DFT results

r2SCAN+rVV10 run on GaCr4Te8 [#216] finished: elastic constant (C11) = 63.5 GPa, elastic constant (C12) = 32.5 GPa, elastic constant (C44) = 16.3 GPa